[PBEsol on HSE06 bands] InGaN2 (No. 26), conduction electrons: ħω_max = 85 meV